Computed values

Formula	Symmetry	System	Method	Remark	Result
SrZn₂AlSi	No. 107	-	HSE06	-	calculated band gap 0.0 eV
indium monotelluride	No. 160	-1.5% biaxial strain parallel to (0001)	PET-MAD-S 1.6+D3(BJ) (machine-learned potential)	without LO-TO splitting	highest zone-center phonon 212 cm⁻¹